Computed values

[r²SCAN+D3(BJ)] InAlGaN3 [No. 8] (remark: doubtful: it includes the strain energy of another functional's geometry): mixing energy relative to InAl2N3 and InGa2N3 in the Cm structure = -0.376 meV/atom